Calculations on monoclinic NaCu2InI6 in C2 with an optimally tuned hybrid (PBE-based, with a spin-orbit correction) yield a calculated excess of the least direct gap over the band gap, by the optimally tuned hybrid of 0.00 eV.
Calculations on β-TaON in P2_1/c with an optimally tuned hybrid (PBE-based, with a spin-orbit correction) yield a calculated excess of the least direct gap over the band gap, by the optimally tuned hybrid of 0.21 eV.
Calculations on orthorhombic Rb2CuTaS4 in F222 with an optimally tuned hybrid (PBE-based, with a spin-orbit correction) yield a calculated excess of the least direct gap over the band gap, by the optimally tuned hybrid of 0.27 eV.
With an optimally tuned hybrid (PBE-based, with a spin-orbit correction), we obtain for LiCuO2 in C2/m a calculated excess of the least direct gap over the band gap, by the optimally tuned hybrid of 0.49 eV.
With an optimally tuned hybrid (PBE-based, with a spin-orbit correction), we obtain for monoclinic Sn5S2I6 in C2/m a calculated excess of the least direct gap over the band gap, by the optimally tuned hybrid of 0.02 eV.
Calculations on tetragonal Pb3O4 in P4_2/mbc with an optimally tuned hybrid (PBE-based, with a spin-orbit correction) yield a calculated excess of the least direct gap over the band gap, by the optimally tuned hybrid of 0.05 eV.
Calculations on rhombohedral ordered Ga0.5Al0.5BO3 in R-3 with an optimally tuned hybrid (PBE-based, with a spin-orbit correction) yield a calculated excess of the least direct gap over the band gap, by the optimally tuned hybrid of 0.00 eV.
With an optimally tuned hybrid (PBE-based, with a spin-orbit correction), we obtain for CsCl-type TlI in Pm-3m a calculated excess of the least direct gap over the band gap, by the optimally tuned hybrid of 0.96 eV.